First-principles data

At the DFT (r2SCAN) level, the complex formed by sulfur at the carbon position and boron at the carbon position (SC–BC) in 4H-silicon carbide [P63mc, #186] (in its lowest form at each charge) (remark: its two charges lie on unlike sites or axes; not checked against measurements) shows a (+/0) CTL above the VBM of 2.36 eV, a pressure coefficient of the (+1/0) charge transition level with respect to the valence band edge of 4 meV/GPa and a ∂(E_CBM − ε(+1/0))/∂P of -2 meV/GPa.